At the r2SCAN on HSE06 geometries level, the vacancy-C pair (V<sub>O</sub>–C<sub>O</sub>) in α-aluminum oxide (charge +1, spin 1/2, about C1 symmetry, nucleus: C with 4 Al at 1.87 to 2.08 Å, part of the defect and with the most spin) shows a Voronoi spin population of the atom of 0.754 electrons. At the r2SCAN on HSE06 geometries level, the B-Au pair (B<sub>Si</sub>–Au<sub>Si</sub>) in silicon (charge 0, spin 1, about C1 symmetry, nucleus: Si with 4 Si at 2.35 to 2.39 Å, 3.6 Å from the atom with the most spin, mean of 2 alike) (remark: the ground state is unsure) shows a Voronoi spin population of the atom of 0.050 electrons. According to DD-PBE0 on HSE06 geometries, the vacancy-N pair (V<sub>O</sub>–N<sub>O</sub>) in monoclinic hafnia (charge 0, spin 1/2, on the O site with 4 Hf at a mean 2.20 Å and the O site with 3 Hf at a mean 2.08 Å, about C1 symmetry, nucleus: Hf with 6 O at 2.06 to 2.25 Å and 1 N at 2.19 Å, 6.16 Å from the atom with the most spin) has a Voronoi spin population of the atom of 0.008 electrons. At the PBEsol on HSE06 geometries level, Mg on Si's site in beta-Si3N4 (P63/m) (charge 0, spin 1, about Cs symmetry, nucleus: Si with 4 N at 1.65 to 1.77 Å, 3.56 Å from the atom with the most spin, mean of 2 alike) shows a Voronoi spin population of the atom of 0.002 electrons. According to DD-PBE0 on HSE06 geometries, the O-O pair (O<sub>i</sub>–O<sub>i</sub>) in quartz (silica) (P3<sub>2</sub>21, trigonal) (charge +1, spin 1/2, about C2 symmetry, nucleus: Si with 4 O at 1.60 to 1.64 Å, 2.75 Å from the atom with the most spin, mean of 2 alike) has a Voronoi spin population of the atom of 0.000 electrons. At the r2SCAN on HSE06 geometries level, the vacancy-vacancy pair (V<sub>O</sub>–V<sub>O</sub>) in cubic yttria (Ia-3, cubic) (charge -1, spin 1/2, about C2 symmetry, nucleus: Y with 5 O at 2.23 to 2.33 Å, 3.56 Å from the atom with the most spin, mean of 2 alike) shows a Voronoi spin population of the atom of -0.001 electrons. According to DD-PBE0 on HSE06 geometries, Al replacing Sn (Al<sub>Sn</sub>) in tetragonal rutile tin dioxide (charge +1, spin 1, about C1 symmetry, nucleus: Sn with 6 O at 2.06 to 2.08 Å, 4.67 Å from the atom with the most spin) has a Voronoi spin population of the atom of 0.000 electrons. According to PBEsol on HSE06 geometries, Al replacing Si (Al<sub>Si</sub>) in hafnon (hafnium silicate) (charge 0, spin 1/2, about Cs symmetry, nucleus: Si with 4 O at 1.62 to 1.64 Å, 3.95 Å from the atom with the most spin) (remark: a lower, rearranged state exists) has a Voronoi spin population of the atom of 0.000 electrons.